compound, system, theory, remark, "E_seg,FS (interstitial site in bulk MoSi2, solute on the MoSi2 fracture surface, negative if favourable) [eV]"
interstitial F at the coincidence interface of tetragonal MoSi2(110) with N-terminated TiN(111), "one solute atom per 0.71 nm², matched at 4:9 surface cells, rotated by 0.1°, TiN strained by 0.9% and 0.6%", DFT (r2SCAN), "not checked against measurements; an idealized interface, with no sites tried inside the TiN; the fracture surfaces are metastable", -6.88